Calculated properties

low-density amorphous InGaZnO4 (5.53 g/cm³), Ga atom (bonded to 4 O; 3.91 Å from the defect) at interstitial H (charge +1; as a hydroxyl; nearest metals In at 2.6 Å, In at 2.6 Å, Ga at 2.8 Å, Zn at 3.1 Å and In at 3.1 Å) by LAK on r2SCAN geometries (remark: such values missed their lab check; a learned potential made the glass; includes a lasting rearrangement of the glass) -> NQCC C_Q for Ga-71 -14.3 MHz